crystal & symmetry & functional & result \\
\hline
Ir3RuY2Ge4 & No. 115 & DFT-r2SCAN & mean Bader charge (Y) 1.83 e; mean Bader charge (Ru) -0.56 e; mean Bader charge (Ir) -1.35 e; mean Bader charge (Ge) 0.24 e \\
Ti5C3As2 & No. 166 & DFT-r2SCAN & mean Bader charge (Ti) 1.63 e; mean Bader charge (C) -1.96 e; mean Bader charge (As) -1.14 e \\
Pr2(C2O4)(HPO3)2·4H2O & P-1 & DFT-r2SCAN & mean Bader charge (Pr) 2.37 e; mean Bader charge (H) 0.39 e; mean Bader charge (C) 1.76 e; mean Bader charge (P) 3.67 e; mean Bader charge (O) -1.39 e \\
C14H17N5 & No. 2 & r2SCAN+rVV10 & mean Bader charge (C) 0.27 e; mean Bader charge (H) 0.10 e; mean Bader charge (N) -1.10 e \\
BiPaSe4 & P2/m & r2SCAN+rVV10 & mean Bader charge (Bi) 1.17 e; mean Bader charge (Pa) 2.15 e; mean Bader charge (Se) -0.83 e \\
Mg2ZrRh4Ge & P4/mmm & DFT-r2SCAN & mean Bader charge (Mg) 1.59 e; mean Bader charge (Zr) 1.65 e; mean Bader charge (Rh) -1.25 e; mean Bader charge (Ge) 0.17 e \\
elpasolite YNaRb2F6 & - & DFT-r2SCAN & mean Bader charge (Rb) 0.91 e; mean Bader charge (Na) 0.90 e; mean Bader charge (Y) 2.34 e; mean Bader charge (F) -0.84 e \\
In2CoY6 & No. 44 & DFT-r2SCAN & mean Bader charge (Y) 1.21 e; mean Bader charge (Co) -2.94 e; mean Bader charge (In) -2.17 e \\